First-principles data

Crystal & Space group & System & Functional & Remark & Effective mass of electrons [mₑ] \\
\hline
TaLiO₃ & C2/m, no. 12 & - & revPBE & doubtful & 8.49 \\
ordered Si₀.₅Ge₂.₅N₄ & R3̄m, no. 166 & - & DFT-LDA & - & 0.40 \\
rhombohedral Bi₂Se₃ & R3̄m, no. 166 & 2D sheet, 3 layers & PBE+D3(BJ) & - & 0.10 \\
ordered Sc₀.₅In₀.₅N & P4/mmm, no. 123 & - & GGA-PBEsol & - & 0.11 \\
AgCs₃O & P6₃/mmc, no. 194 & - & GGA-PBEsol & - & 0.59 \\
HfZrS2Se2 & P2/m & sheet, 2 layers & PBE+D3(BJ) & - & 0.38 \\
ordered Cs₂Te₀.₅Se₂.₅ & Cm, no. 8 & - & revTPSS & - & 0.53 \\
MgSiAsP & I2₁2₁2₁, no. 24 & - & optB88-vdW & - & 0.35 \\
Ti₃ZrSO₇ & Cm, no. 8 & - & GGA-PBEsol & - & 1.65 \\
Zn4Te2SeS & P-42m & - & GGA-PBEsol & - & 0.10 \\
Sn₂GeSe₆ & P3̄1m, no. 162 & 2D sheet, 2 layers & PBE+D3(BJ) & - & 0.29 \\
ordered Sn₀.₂₅Ge₀.₂₅Si₀.₅O₂ & P1̄, no. 2 & - & WC & - & 0.32 \\
Zn₃CaF₈ & Pm3̄m, no. 221 & - & rSCAN & - & 0.45 \\
InSc₂N₃ & Immm, no. 71 & - & DFT-LDA & - & 0.41 \\
2H-MoTe₂ & P6₃/mmc, no. 194 & 2D sheet, 3 layers & r2SCAN+rVV10 & - & 0.53 \\
LiSbO₃ & R3̄, no. 148 & - & PBE+D3(BJ) & - & 0.44 \\